Simulation summary

Formula	Symmetry	Theory	Density of states within about 0.4 eV of the Fermi level [states/eV per atom]
rhombohedral B<sub>5</sub>AlN<sub>4</sub>Sb<sub>2</sub>	R3, No. 146	DFT-LDA	0.084